First-principles data

Sn2PtSe6 (#12) by DFT (r2SCAN) (remark: doubtful: it includes the strain energy of another functional's geometry) → energy of formation -0.45 eV per atom
Ni4AgS8 (F-43m) by MS-B86bl (remark: doubtful: it includes the strain energy of another functional's geometry) → energy of formation -0.13 eV per atom
LaYMn2Al6 (#225) by WC → energy of formation -0.30 eV per atom
LaScC (#59) by r2SCAN+SOC (remark: doubtful: it includes the strain energy of another functional's geometry) → energy of formation -0.45 eV per atom
GaAlAsSb (Pmc21) by hybrid DFT (HSE06) → energy of formation -0.37 eV per atom
Co7Pd2Ni5 (#156) by DFT-LDA (remark: doubtful: it includes the strain energy of another functional's geometry) → energy of formation 0.09 eV per atom
Ag2SbTe2Se (Cmc21) by hybrid DFT (HSE06) (remark: doubtful: it includes the strain energy of another functional's geometry) → energy of formation -0.06 eV per atom
Hf2Ti3CN4 (#107) by DFT (r2SCAN) → energy of formation -1.75 eV per atom
Ta3W2Mo (P2/m) by hybrid DFT (HSE06) (remark: doubtful: it includes the strain energy of another functional's geometry) → energy of formation -0.06 eV per atom
ZrPtSi (Pnma) by DFT (PBEsol) → energy of formation -1.24 eV per atom
Sr8AsP5 (#82) by DFT (PBEsol) → energy of formation -1.06 eV per atom
Ca2CdSb2 (#36) by DFT-LDA (remark: doubtful: it includes the strain energy of another functional's geometry) → energy of formation -0.84 eV per atom